Computed values

Q: What does r2SCAN shifted to the HSE06 gap give for Zr$_{2}$FeNiSb$_{2}$ (I-42d)?
A: The ordinary index n$_{o}$ at 589 nm (E ⊥ c) is 5.82 and the index of refraction along c at a wavelength of 589 nm is 6.08.

Q: What does r²SCAN give for AgNpTiO$_{6}$ (P-31c)?
A: The formation energy from the elements is -2.4 eV atom⁻¹.

Q: What does r2SCAN+U give for RbMn$_{4}$O$_{8}$ (C2/m)?
A: The minimum manganese–oxygen bond distance d$_{min}$ is 1.90 Å and the minimum rubidium–oxygen bond distance d$_{min}$ is 2.92 Å.

Q: What does r²SCAN give for Sc6Ga2CN (Fm-3m)?
A: The incompressibility is 113 GPa.

Q: What does r²SCAN give for La$_{2}$NiScS$_{5}$ (Cmc2$_{1}$)?
A: The average QTAIM charge of La is 1.90 e, the average QTAIM charge of Ni is 0.46 e, the average QTAIM charge of Sc is 1.82 e and the average QTAIM charge of S is -1.22 e.

Q: What does r²SCAN give for SnP$_{2}$O$_{6}$ (C2/c)?
A: The calculated min. direct gap is 3.64 eV and the calculated electronic band gap E$_{g}$ with SOC included is 3.50 eV.

Task: estimate the r²SCAN result for MgPd$_{5}$Al (P4/mmm).
Answer: unscreened Drude ħω_p 5.24 eV, plasmonic quality factor −ε$_{1}$/ε$_{2}$ at 633 nm 0.18, solar absorptance of an opaque sample 39 %, visible transmittance T$_{vis}$ at a film thickness of 10 nm 26 %, spectral extent of optical hyperbolicity 0.00 eV and average interband ε₂ between 800 and 2500 nm 25

Q: What does HSE06 give for BaCuZn$_{2}$F$_{8}$ (P-1)?
A: The calculated E$_{g}$ is 4.7 eV.